DFT results

Q: What does r2SCAN+rVV10 give for a CuAl2(110) (I4/mcm)/AlAs(110) (F-43m) junction?
A: The shortest distance across is 2.39 Å and the interface dipole is -0.205 eV.